{"compound": "H3O⁺-assisted hydrolysis of Hf(OH)3–OHf(OH)3 (a cluster mimicking HfO2) at the Hf–O bond in water", "system": "4 additional explicit water molecules, 1 M etchant, hydrolysis", "method": "ωB97M-V/SMD//B3LYP-D4", "remark": "this method missed its lab check; includes the metal's uptake of water; the metal may hold too few waters; forms with a further bridge, which can be much lower, were left out", "electronic energy of the reactant complex relative to the isolated reactants [kJ mol⁻¹]": -224.7, "electronic energy of the Hf–O bond-breaking TS with respect to the isolated reactants [kJ mol⁻¹]": -162.0, "electronic energy of the post-reactive complex measured from the reactants at infinite separation [kJ mol⁻¹]": -189.6}
{"compound": "breaking of the Si-N bond by OH⁻(aq) in SiN_x modeled as the cluster Si(OH)3-NHSiH3", "system": "6 additional explicit water molecules, 1 M etchant, associative mechanism", "method": "ωB97M-V/SMD//B3LYP-D4", "remark": "this method missed its lab check", "electronic energy of the reactant complex relative to the isolated reactants [kJ mol⁻¹]": -87.2, "electronic energy of the first transition structure (Si–O formation accompanied by 2 H transfers) measured from the reactants at infinite separation [kJ mol⁻¹]": -25.7, "ΔE_elec of the first intermediate (adduct) vs. separated reactants [kJ mol⁻¹]": -65.1, "relative electronic energy of TS2 (2 H transfers, separated reactants as zero) [kJ mol⁻¹]": -24.8, "electronic energy of the second intermediate (adduct) relative to the isolated reactants [kJ mol⁻¹]": -59.9, "electronic energy of the third transition state (Si–N bond breaking) with respect to the separated reactants [kJ mol⁻¹]": -57.6}